First-principles data

an unsupported (101) nanosheet comprising 8 cationic layers of orthorhombic Pca21-ZrO$_2$ (polar c axis, 1 NH substituting for O per face in a 37 Å² surface cell) was studied in one-shot HSE06 on r2SCAN+rVV10 orbitals and geometries (remark: not checked against measurements; includes the effect of the field from its faces' net charge; the bare film is only metastable; it may have no barrier to the lower form; only metastable), where its ΔE$_{rxn}$ of the bare slab with NH$_3$, evolving H$_2$O, per O exchanged for NH (negative if exothermic) equals 0.856 eV.

a free-standing (101) slab of tetragonal (P42/nmc) HfO$_2$ with 5 cation layers (orientation given for a 3.6 × 3.6 × 5.2 Å bulk cell, each surface carrying 5 adsorbed H$_2$O per 45 Å²) was studied in r2SCAN+rVV10 (remark: this method missed its lab check; the bare film is only metastable; it may have no barrier to the lower form; only metastable), where its ΔE per adsorbed H$_2$O with respect to the clean film (negative when adsorption is favored) equals -1.189 eV.

Within LDA on r2SCAN+rVV10 geometries, an unsupported (100) nanosheet comprising 6 cationic layers of orthorhombic Pca21-Hf$_{0.5}$Zr$_{0.5}$O$_2$ (P along c, Hf and Zr ordered on alternate planes, 2 NH substituted for as many O per 26 Å² on each face) (remark: not checked against measurements; the bare film is only metastable) is found to have a ΔE$_{rxn}$ of the bare slab with NH$_3$, evolving H$_2$O, per O exchanged for NH (negative if exothermic) of 0.946 eV.